C36H30S6 (No. 2) was studied in rVV10, where its atomic volume equals 10.5 Å³/atom.
GaInPAs (No. 25) (at 2 GPa) was studied in B1WC, where its calculated lowest direct band-gap energy E_dir equals 1.266 eV.
Hg2Zn3Se3Te2 (No. 8) was studied in PET-OMAD-S+D3(BJ) (machine-learned potential), where its Hill-averaged shear modulus GH equals 19.12 GPa, its Young's modulus E in the Hill approximation equals 51.57 GPa, its Hill-averaged Poisson ratio equals 0.349, its longitudinal wave speed cL in a polycrystal equals 3.438 km s⁻¹, its vt (polycrystal) equals 1.657 km s⁻¹ and its Debye temperature (elastic) equals 187.2 K.
Within HSE06, U2Ta (P6/mmm) is found to have an enthalpy of formation of -0.03 eV per atom.
VPt2S2Se4 (No. 164) (no spin) was studied in LDA, where its mean density of states in a window of roughly ±0.4 eV centred on EF equals 0.585 states/eV per atom.
Within MACE-MPA-0 (machine-learned potential), MgHg3S4 (R3m) is found to have an enthalpy of formation of -0.45 eV per atom.
Within MACE-MPA-0 (machine-learned potential), SbGaO3 (No. 8) is found to have a Hill-averaged shear modulus GH of 30.31 GPa, a Young's modulus E in the Hill approximation of 78.83 GPa, a Hill-averaged Poisson ratio of 0.300, a longitudinal wave speed cL in a polycrystal of 4.319 km s⁻¹, a vt (polycrystal) of 2.307 km s⁻¹ and a Debye temperature (elastic) of 318.6 K.
CoCu2 (No. 164) was studied in BLYP, where its atomic volume equals 12.1 Å³/atom.
Within r2SCAN+rVV10, Sn5S6 (No. 166) is found to have an enthalpy of formation of -0.47 eV per atom.
HfZr2O (C2) (at 6 GPa) was studied in MGGAC, where its mean density of states in a window of roughly ±0.2 eV centred on EF equals 0.507 states/eV per atom.
InGeP (No. 186) (-1.5% biaxial strain in the (11-20) plane) was studied in PET-OMAD-S (machine-learned potential), where its atomic volume equals 20.9 Å³/atom.
O1-NiO2 (+1.6% uniaxial strain along [1-100]) was studied in PBEsol+DMFT, where its highest long-lived on-site d-electron moment in the paramagnetic (PM) phase equals 0.036 Bohr magnetons and its instantaneous d-shell moment (maximum over sites) equals 1.194 Bohr magnetons.
Within MACE-MPA-0 (machine-learned potential), W4Ni (No. 87) (-3% biaxial strain in the (001) plane, other dimensions held) is found to have a total energy per atom referenced to zero strain of 43.88 meV/atom and a half-trace of the in-plane stress tensor (compression negative) of -16.95 GPa.
NbSnTe4 (C2/m) was studied in r2SCAN+rVV10, where its mean density of states in a window of roughly ±0.2 eV centred on EF equals 0.399 states/eV per atom.
PdNi6Cu2In3 (P3m1) was studied in PBEsol, where its enthalpy of formation equals -0.02 eV per atom.
Within r2SCAN, Ca3Ni2O5 (No. 65) is found to have an atomic volume of 11.7 Å³/atom.
WCo4NiSi9 (No. 160) (-1.2% uniaxial strain along [1-100]) was studied in HISS, where its calculated band gap equals 0.00 eV.
Pd3Ni2AgIn2 (No. 160) was studied in optPBE-vdW (remark: doubtful: it includes the strain energy of another functional's geometry), where its enthalpy of formation equals -0.16 eV per atom.
TiCoGa2 (No. 63) (on the lattice of ZrCoGa2) was studied in PBEsol, where its mean density of states in a window of roughly ±0.2 eV centred on EF equals 0.603 states/eV per atom, its Hill-averaged shear modulus GH equals 48.48 GPa, its Young's modulus E in the Hill approximation equals 125.2 GPa, its Hill-averaged Poisson ratio equals 0.291, its longitudinal wave speed cL in a polycrystal equals 4.903 km s⁻¹ and its vt (polycrystal) equals 2.661 km s⁻¹.
Within PBEsol+DMFT, Pb3NiO4 (No. 167) is found to have a highest long-lived on-site d-electron moment in the paramagnetic (PM) phase of 1.848 Bohr magnetons and an instantaneous d-shell moment (maximum over sites) of 1.901 Bohr magnetons.
tetragonal W5Si3 (-0.8% biaxial strain in the (110) plane) was studied in SevenNet-l3i5 (machine-learned potential), where its atomic volume equals 14.5 Å³/atom.
Within TASK, Zr3Ru (No. 223) is found to have a reflectance (589 nm) of 62.30 %, a refractive index n (λ = 589 nm) of 3.893, an extinction coefficient κ (λ = 589 nm) of 4.166, a refractive index n (λ = 193 nm) of 1.363 and an extinction coefficient κ (λ = 193 nm) of 2.369.
Within HSE06, CaMgPH (No. 166) is found to have a calculated lowest direct band-gap energy E_dir of 3.140 eV and a hole effective mass (harmonic mean over directions) of 0.408 m_e.
MoCo3Si5 (No. 119) was studied in HSE06, where its mean density of states in a window of roughly ±0.2 eV centred on EF equals 0.194 states/eV per atom.